Calculations on ZrMo2N in P4/nmm with LDA+SOC yield a computed band gap of 0.00 eV. With r²SCAN, we obtain for ordered Ge0.2Si0.8 in Imma, #74 a computed band gap of 0.67 eV. Measurements on Ge0.2Si0.8 (alloy, amorphous) find an optical gap of 1.62 eV (film, hydrogenated (a-Si1-xGex:H), glow discharge). With GGA-PBEsol, we obtain for ordered Ti3W0.5Mo0.5C2 in R3m, #160 a lowest optical phonon at the zone centre (negative if imaginary) of 156.5 cm⁻¹, a resistivity from phonons at 300 K (in the basal plane) of 41.03 μΩ cm, a resistivity from phonons at 300 K (along c) of 56.87 μΩ cm, an electron-phonon coupling constant λ of 0.519 and an electrons' mean free path at 300 K of 3.086 nm. With DFT-LDA, we obtain for rock-salt SnAs in Fm-3m a volume of 22.7 Å³ per atom. With PET-MAD-S 1.6 (machine-learned potential), we obtain for Ca2SeS2 in C2/m, #12 (remark: without LO-TO splitting) a highest zone-center phonon frequency of 259 cm⁻¹. With PET-MAD-S 1.6 (machine-learned potential), we obtain for AgLiNaSb in F-43m, #216 a longitudinal speed of sound in a polycrystal of 3.618 km/s, a transverse speed of sound in a polycrystal of 2.064 km/s and an elastic Debye temperature of 251.3 K. Calculations on CuNiV2 in P4/mmm, #123 with MACE-MPA-0 (machine-learned potential) yield an elastic constant C44 of 106.8 GPa, a Poisson's ratio (Hill average) of 0.344, a longitudinal speed of sound in a polycrystal of 5.529 km/s, a transverse speed of sound in a polycrystal of 2.700 km/s and an elastic Debye temperature of 389.3 K. Calculations on Ga2Rh3Mo in P4/mmm, #123 with MS2 yield a density of states within about 0.2 eV of the Fermi level of 0.471 states/eV per atom. Calculations on Ba3In2As4 in C2/m with SOGGA11-X yield a computed smallest direct gap of 2.051 eV. Calculations on NbIr in P4/mmm with GGA-PBEsol yield a density of states within about 0.4 eV of the Fermi level of 0.826 states/eV per atom. Calculations on ordered SnS0.2Se0.6Te0.2 in I4mm, #107 (using the Pb5SSe3Te cell parameters) with vdW-DF-cx yield a computed band gap of 0.22 eV. Calculations on Zn2Sb2O7 in C2/c, #15 with SevenNet-0 (machine-learned potential) yield a lowest optical phonon at the zone centre (negative if imaginary) of 31.93 cm⁻¹.